Simulation summary

Crystal; Symmetry; Method; Result
InGeO₃; P3̄1m, #162; DFT (r2SCAN); "square root of the per-axis mean-square displacement (MSD) of In at 0 K 0.034 Å; square root of the per-axis mean-square displacement (MSD) of Ge at 0 K 0.035 Å; square root of the per-axis mean-square displacement (MSD) of O at 0 K 0.055 Å"
magnesium titanium oxide MgTi₂O₄; Imma, #74; r2SCAN+U; "square root of the per-axis mean-square displacement (MSD) of Mg at 0 K 0.050 Å; square root of the per-axis mean-square displacement (MSD) of Ti at 0 K 0.041 Å; square root of the per-axis mean-square displacement (MSD) of O at 0 K 0.054 Å"
LaCuO2; P63/mmc; DFT (r2SCAN); "square root of the per-axis mean-square displacement (MSD) of La at 0 K 0.036 Å; square root of the per-axis mean-square displacement (MSD) of Cu at 0 K 0.050 Å; square root of the per-axis mean-square displacement (MSD) of O at 0 K 0.059 Å"
Y₃SbO₇; P1̄, #2; DFT (r2SCAN); "square root of the per-axis mean-square displacement (MSD) of Y at 0 K 0.035 Å; square root of the per-axis mean-square displacement (MSD) of Sb at 0 K 0.028 Å; square root of the per-axis mean-square displacement (MSD) of O at 0 K 0.055 Å"
hafnium molybdenum silicide HfMoSi; Pnma, #62; DFT (r2SCAN); "square root of the per-axis mean-square displacement (MSD) of Hf at 0 K 0.028 Å; square root of the per-axis mean-square displacement (MSD) of Mo at 0 K 0.031 Å; square root of the per-axis mean-square displacement (MSD) of Si at 0 K 0.043 Å"
orthorhombic thulium cobaltite; -; r2SCAN+U; "square root of the per-axis mean-square displacement (MSD) of Tm at 0 K 0.029 Å; square root of the per-axis mean-square displacement (MSD) of Co at 0 K 0.032 Å; square root of the per-axis mean-square displacement (MSD) of O at 0 K 0.050 Å"
lithium nickel phosphide LiNi₂P₂; I4/mmm, #139; DFT (r2SCAN); "square root of the per-axis mean-square displacement (MSD) of Li at 0 K 0.104 Å; square root of the per-axis mean-square displacement (MSD) of Ni at 0 K 0.043 Å; square root of the per-axis mean-square displacement (MSD) of P at 0 K 0.046 Å"
CrPSeS3; C2/m; r2SCAN+rVV10; "square root of the per-axis mean-square displacement (MSD) of Cr at 0 K 0.043 Å; square root of the per-axis mean-square displacement (MSD) of P at 0 K 0.047 Å; square root of the per-axis mean-square displacement (MSD) of Se at 0 K 0.042 Å; square root of the per-axis mean-square displacement (MSD) of S at 0 K 0.053 Å"
cobalt niobium sulfide CoNb₂S₆; P1̄, #2; r2SCAN+rVV10; "square root of the per-axis mean-square displacement (MSD) of Co at 0 K 0.047 Å; square root of the per-axis mean-square displacement (MSD) of Nb at 0 K 0.036 Å; square root of the per-axis mean-square displacement (MSD) of S at 0 K 0.049 Å"
Sr₂FeO₃Br; P4/nmm, #129; r2SCAN+U+rVV10; "square root of the per-axis mean-square displacement (MSD) of Sr at 0 K 0.040 Å; square root of the per-axis mean-square displacement (MSD) of Fe at 0 K 0.038 Å; square root of the per-axis mean-square displacement (MSD) of O at 0 K 0.060 Å; square root of the per-axis mean-square displacement (MSD) of Br at 0 K 0.046 Å"
SrBiO₂F; P2₁/m, #11; DFT (r2SCAN); "square root of the per-axis mean-square displacement (MSD) of Sr at 0 K 0.041 Å; square root of the per-axis mean-square displacement (MSD) of Bi at 0 K 0.033 Å; square root of the per-axis mean-square displacement (MSD) of O at 0 K 0.062 Å; square root of the per-axis mean-square displacement (MSD) of F at 0 K 0.070 Å"
NbVP; Pnma; DFT (r2SCAN); "square root of the per-axis mean-square displacement (MSD) of Nb at 0 K 0.034 Å; square root of the per-axis mean-square displacement (MSD) of V at 0 K 0.039 Å; square root of the per-axis mean-square displacement (MSD) of P at 0 K 0.042 Å"
V2P; Pnma; DFT (r2SCAN); "square root of the per-axis mean-square displacement (MSD) of V at 0 K 0.040 Å; square root of the per-axis mean-square displacement (MSD) of P at 0 K 0.043 Å"
barium metal; Im3̄m, #229; DFT (r2SCAN); square root of the per-axis mean-square displacement (MSD) of Ba at 0 K 0.053 Å
sodium mercury phosphide Na₄HgP₂; R3̄m, #166; r2SCAN+rVV10; "square root of the per-axis mean-square displacement (MSD) of Na at 0 K 0.075 Å; square root of the per-axis mean-square displacement (MSD) of Hg at 0 K 0.042 Å; square root of the per-axis mean-square displacement (MSD) of P at 0 K 0.058 Å"
intermetallic La₃Ir; Pnma, #62; DFT (r2SCAN); "square root of the per-axis mean-square displacement (MSD) of La at 0 K 0.043 Å; square root of the per-axis mean-square displacement (MSD) of Ir at 0 K 0.042 Å"